First-principles data

According to DFT-r2SCAN, a Ga atom (bonded to 4 O; 3.65 Å from the defect) at an O vacancy (charge +2; the missing O was bonded to 2 In and 1 Zn; nearest metals Zn at 2.0 Å, In at 2.1 Å, In at 2.3 Å, Zn at 2.7 Å and Zn at 3.1 Å) in am-InGaZnO4 (remark: such values missed their lab check; a learned potential made the glass) has a C_Q (e²qQ/h) of ⁷¹Ga of -16.9 MHz and an asymmetry parameter η of the electric field gradient tensor of 0.54.
At the HSE06 on r2SCAN geometries level, a Ga atom (bonded to 5 O at 1.87 to 2.11 Å) in am-Ga2O3 (defect-free quenched configuration #1) (remark: such values missed their lab check; a learned potential made the glass) shows a C_Q (e²qQ/h) of ⁷¹Ga of -15.4 MHz.
At the LAK on r2SCAN geometries level, a Ga atom (neighbours O at 1.80, 1.84 and 1.86 Å; H at 1.60 Å; nearest metal In at 2.83 Å; 1.6 Å from the defect) at an O vacancy holding one H (charge +1; as H on metal; the missing O was bonded to 2 Ga and 1 Zn; nearest metals Ga at 1.7 Å, Ga at 1.9 Å, Zn at 2.0 Å, In at 3.2 Å and Zn at 3.4 Å) in amorphous phase of In-Ga-Zn-O with 1:1:2 cation stoichiometry (remark: such values missed their lab check; a learned potential made the glass) shows a C_Q (e²qQ/h) of ⁷¹Ga of 13.8 MHz and an asymmetry parameter η of the electric field gradient tensor of 0.35.
At the HSE06 on r2SCAN geometries level, a Ga atom (bonded to 5 O; 3.48 Å from the defect) at an O vacancy holding one H (charge +1; as H on metal; the missing O was bonded to 3 Ga; nearest metals Ga at 1.7 Å, Ga at 2.0 Å, Ga at 2.7 Å, Zn at 3.2 Å and Zn at 3.2 Å) in amorphous Ga-Zn oxide (Ga:Zn = 1:1) (remark: such values missed their lab check; a learned potential made the glass) shows a C_Q (e²qQ/h) of ⁷¹Ga of 22.8 MHz.
According to DFT-r2SCAN, a Ga atom (bonded to 5 O; 3.18 Å from the defect) at an O vacancy holding two H (charge +2; as one H on metal and a hydroxyl; the missing O was bonded to 3 Ga; nearest metals Ga at 1.8 Å, Ga at 2.4 Å, Ga at 2.8 Å, Ga at 2.9 Å and Ga at 3.1 Å) in amorphous phase of In-Ga-Zn-O with 1:4:1 cation stoichiometry (remark: such values missed their lab check; a learned potential made the glass; the sign means little, as η is near 1) has a C_Q (e²qQ/h) of ⁷¹Ga of -6.1 MHz and an asymmetry parameter η of the electric field gradient tensor of 0.93.
According to DFT-r2SCAN, a Ga atom (with a share of the trapped electrons; neighbours O at 1.90, 1.91 and 1.99 Å; nearest metal In at 2.60 Å; 4.14 Å from the defect) at interstitial H (charge -1; as a hydroxyl; nearest metals In at 2.4 Å, In at 2.5 Å, In at 2.6 Å, Ga at 2.8 Å and In at 3.1 Å) in amorphous In-Ga oxide (In:Ga = 2:1) (remark: such values missed their lab check; a learned potential made the glass; the structure isn't a minimum in HSE06; it may ionize in a larger cell; metals trap two of the electrons, and in HSE06 such forms are almost never as stable as charge +1) has a C_Q (e²qQ/h) of ⁷¹Ga of 21.3 MHz and an asymmetry parameter η of the electric field gradient tensor of 0.66.
According to LAK on r2SCAN geometries, a Ga atom (bonded to 4 O; to 5 O without the defect; 3.70 Å from the defect) at interstitial H (charge -1; as a hydroxyl; nearest metals Zn at 2.4 Å, Ga at 2.4 Å, Ga at 2.9 Å, Ga at 3.1 Å and Ga at 3.6 Å) in amorphous Ga-Zn oxide (Ga:Zn = 5:1) (remark: such values missed their lab check; a learned potential made the glass; metals trap two of the electrons, and in HSE06 such forms are almost never as stable as charge +1; includes a lasting rearrangement of the glass) has a C_Q (e²qQ/h) of ⁷¹Ga of -19.0 MHz.
At the DFT-r2SCAN level, a Ga atom (bonded to 4 O; 3.93 Å from the defect) at interstitial H (charge -1; as a hydroxyl; nearest metals Zn at 2.3 Å, Zn at 2.6 Å, Zn at 2.6 Å, In at 2.7 Å and Ga at 3.0 Å) in amorphous phase of In-Ga-Zn-O with 5:1:3 cation stoichiometry (remark: such values missed their lab check; a learned potential made the glass; it may ionize in a larger cell; metals trap two of the electrons, and in HSE06 such forms are almost never as stable as charge +1) shows a C_Q (e²qQ/h) of ⁷¹Ga of 18.5 MHz and an asymmetry parameter η of the electric field gradient tensor of 0.69.
According to DFT-r2SCAN, a Ga atom (bonded to 4 O; 3.68 Å from the defect) at interstitial H (charge -1; as H on metal; nearest metals In at 1.9 Å, In at 2.0 Å, In at 2.8 Å, In at 3.1 Å and In at 3.4 Å) in amorphous In-Ga-Zn oxide (In:Ga:Zn = 2:2:1) (remark: such values missed their lab check; a learned potential made the glass; usually not the lowest form at this charge) has a C_Q (e²qQ/h) of ⁷¹Ga of 15.6 MHz and an asymmetry parameter η of the electric field gradient tensor of 0.70.
At the DFT-r2SCAN level, a Ga atom (bonded to 4 O and 1 H; to 5 O without the defect; 1.87 Å from the defect) at an O vacancy holding one H (charge +1; as H on metal; the missing O was bonded to 1 In, 2 Ga and 1 Zn; nearest metals Ga at 2.0 Å, Ga at 2.2 Å, Zn at 2.2 Å, In at 2.6 Å and Ga at 2.9 Å) in amorphous In-Ga-Zn oxide (In:Ga:Zn = 2:3:1) (remark: such values missed their lab check; a learned potential made the glass; includes a lasting rearrangement of the glass) shows a C_Q (e²qQ/h) of ⁷¹Ga of -12.2 MHz and an asymmetry parameter η of the electric field gradient tensor of 0.85.
At the LAK on r2SCAN geometries level, a Ga atom (bonded to 4 O at 1.80 to 1.88 Å) in amorphous phase of In-Ga-Zn-O with 1:2:1 cation stoichiometry (defect-free quenched configuration #1) (remark: such values missed their lab check; a learned potential made the glass) shows a C_Q (e²qQ/h) of ⁷¹Ga of 18.6 MHz.
According to DFT-r2SCAN, a Ga atom (bonded to 5 O at 1.82 to 2.18 Å) in amorphous oxide of In and Ga in the atomic ratio 1:5 (defect-free quenched configuration #2) (remark: such values missed their lab check; a learned potential made the glass; the sign means little, as η is near 1) has a C_Q (e²qQ/h) of ⁷¹Ga of 21.0 MHz and an asymmetry parameter η of the electric field gradient tensor of 0.99.
At the HSE06 on r2SCAN geometries level, a Ga atom (bonded to 5 O at 1.84 to 2.20 Å) in amorphous phase of In-Ga-Zn-O with 3:1:1 cation stoichiometry (defect-free quenched configuration #2) (remark: such values missed their lab check; a learned potential made the glass) shows a C_Q (e²qQ/h) of ⁷¹Ga of 13.7 MHz.
According to LAK on r2SCAN geometries, a Ga atom (bonded to 5 O; to 4 O without the defect; 3.46 Å from the defect) at an O vacancy (charge +2; the missing O was bonded to 1 In and 2 Ga; nearest metals Ga at 2.2 Å, In at 2.6 Å, Ga at 3.0 Å, Zn at 3.4 Å and In at 3.5 Å) in amorphous phase of In-Ga-Zn-O with 1:3:2 cation stoichiometry (remark: such values missed their lab check; a learned potential made the glass; includes a lasting rearrangement of the glass) has a C_Q (e²qQ/h) of ⁷¹Ga of 12.5 MHz.
At the LAK on r2SCAN geometries level, a Ga atom (bonded to 5 O; 3.72 Å from the defect) at an O vacancy holding one H (charge -1; as H on metal; the missing O was bonded to 2 In and 1 Ga; nearest metals Ga at 1.5 Å, In at 2.0 Å, In at 2.4 Å, Ga at 3.0 Å and Ga at 3.4 Å) in amorphous oxide of In and Ga in the atomic ratio 1:2 (remark: such values missed their lab check; a learned potential made the glass; metals trap two of the electrons, and in HSE06 such forms are almost never as stable as charge +1) shows a C_Q (e²qQ/h) of ⁷¹Ga of 21.4 MHz.
According to LAK on r2SCAN geometries, a Ga atom (bonded to 4 O; 3.88 Å from the defect) at an O vacancy holding two H (charge +2; as one H on metal and a hydroxyl; the missing O was bonded to 4 Zn; nearest metals Zn at 2.0 Å, Zn at 2.3 Å, Zn at 2.3 Å, Zn at 2.3 Å and Zn at 3.5 Å) in amorphous phase of In-Ga-Zn-O with 1:1:4 cation stoichiometry (remark: such values missed their lab check; a learned potential made the glass) has a C_Q (e²qQ/h) of ⁷¹Ga of -20.6 MHz.
At the HSE06 on r2SCAN geometries level, a Ga atom (bonded to 4 O at 1.83 to 1.91 Å) (the higher in coupling of 2 such) in amorphous Ga-Zn oxide (Ga:Zn = 2:1) (defect-free, quenched sample 2) (remark: such values missed their lab check; a learned potential made the glass) shows a C_Q (e²qQ/h) of ⁷¹Ga of -15.0 MHz.
At the r2SCAN with semicore states level, a Ga atom (bonded to 5 O at 1.84 to 2.24 Å) in amorphous phase of In-Ga-Zn-O with 3:1:2 cation stoichiometry (defect-free quenched configuration #4) (remark: such values missed their lab check; a learned potential made the glass) shows a C_Q (e²qQ/h) of ⁷¹Ga of 24.4 MHz.